When the reaction SiH4(g) + H* → SiH3* + H2(g) (exchange with a surface group; the molecule's Si atom gives one of its own H atoms to the leaving group, and takes the surface's) at a surface Si atom on strained Si(001)-2x1:H (+1.5% in-plane, negative for compression) (2.44 nm² supercell) is calculated with RPBE//r2SCAN+rVV10 (remark: not checked against measurements), the activation barrier (from the adsorbed state) is 2.21 eV, the transition-state energy (relative to the separated reactants) is 2.38 eV, the reverse barrier (from the adsorbed products) is 2.32 eV and the overall barrier (largest rise from any state to a later one, desorption included) is 2.38 eV.
When the reaction O-H* + SiH(NMe2)3 → O-Si(NMe2)3* + H2 (first ligand exchange) on non-crystalline SiO<sub>2</sub> bearing 4.1 surface OH groups per nm² (cell area 1.45 nm²) is calculated with rev-vdW-DF2//r2SCAN+rVV10 (remark: r2SCAN+rVV10 missed its lab check on barriers; one patch of a glass that a learned potential made), the activation barrier (from the adsorbed state) is 1.69 eV, the transition-state energy (relative to the separated reactants) is 0.43 eV and the reverse barrier (from the adsorbed products) is 1.99 eV.